Calculated properties

Task: estimate the rev-vdW-DF2 result for the reaction SiCl4* → SiCl3* + Cl* on Si-terminated PtSi(011) (axes b < a < c) precovered with 10.1 Pt per nm² (1.58 nm² cell).
Answer: transition-state Si–Cl bond length for the bond being broken 2.12 Å, modulus of the imaginary harmonic frequency of the transition structure on a rigid slab 75 cm^-1, net atomic Bader charges summed over the adsorbate in the transition state 0.00 e and ZPE difference between transition state and initial state -0.02 eV

Q: What does rev-vdW-DF2 give for SiCl2N(CH3)2* dissociation into SiClN(CH3)2* + Cl* on ScSi(010) (Sc/Si termination, c < a < b setting) (remark: the saddle has no imaginary mode on a rigid slab)?
A: The transition-state Si–Cl bond length for the bond being broken is 2.62 Å, the net atomic Bader charges summed over the adsorbate in the transition state is -1.09 e and the ZPE difference between transition state and initial state is -0.01 eV.

Task: estimate the rev-vdW-DF2 result for the reaction SiCl4* → SiCl3* + Cl* on Ni-terminated δ-Ni2Si(100) (axes b < a < c) precovered with 13.4 Si per nm² (1.05 nm² cell) (remark: the saddle is mainly another motion than the bond's breaking).
Answer: transition-state Si–Cl bond length for the bond being broken 2.15 Å, modulus of the imaginary harmonic frequency of the transition structure on a rigid slab 50 cm^-1, net atomic Bader charges summed over the adsorbate in the transition state -0.32 e and ZPE difference between transition state and initial state -0.02 eV

Q: What does rev-vdW-DF2 give for the reaction SiCl4* → SiCl3* + Cl* on Si-terminated C54-TiSi2(111) precovered with 3.3 (Cp) per nm² (1.82 nm² cell)?
A: The transition-state Si–Cl bond length for the bond being broken is 2.83 Å, the modulus of the imaginary harmonic frequency of the transition structure on a rigid slab is 50 cm^-1, the net atomic Bader charges summed over the adsorbate in the transition state is -0.84 e and the ZPE difference between transition state and initial state is -0.06 eV.